Task: estimate the r2SCAN result for an oxygen atom occupying a carbon lattice site (O_{C}) in 3C-SiC (in the q = +2 charge state).
Answer: displacement of O from the lattice site 0.00 Å

Task: estimate the r2SCAN result for an oxygen atom occupying an arsenic lattice site (O_{As}) in cubic BAs (q = -1, 2S = 2, with off-center relaxation of O).
Answer: displacement of O from the lattice site 0.75 Å

Task: estimate the r2SCAN result for an oxygen atom occupying a phosphorus lattice site (O_{P}) in cubic BP (charge state -1, O relaxed off-center).
Answer: displacement of O from the lattice site 0.59 Å

Q: What does r2SCAN give for an oxygen atom occupying a phosphorus lattice site (O_{P}) in zinc-blende AlP (charge state +1, O relaxed off-center)?
A: The displacement of O from the lattice site is 0.51 Å.